* monoclinic Ga3In3AsSb5 in Cm, no. 8, neutral As-on-Ga antisite (next to 1 As and 3 Sb), 36 atoms per supercell, pure elements as reference: DFT (r2SCAN) defect formation energy 1.62 eV
* tetragonal In12ScSr3 in P4/mmm, no. 123, neutral Sr self-interstitial, 32 atoms per supercell, pure elements as reference: DFT (LDA) (remark: doubtful: it includes the strain energy of another functional's geometry) defect formation energy -0.46 eV
* InGa4AlSb6 in Pm, neutral Ga vacancy (site 3 of 4), 24-atom cell, from the pure elements: SCAN (remark: doubtful: it includes the strain energy of another functional's geometry) defect formation energy 2.26 eV
* triclinic Ti5N2 in P-1, no. 2, neutral Ti vacancy (site 2 of 3), N-rich limit, 28-atom supercell: PET-MAD-S 1.6 (machine-learned potential) defect formation energy 1.57 eV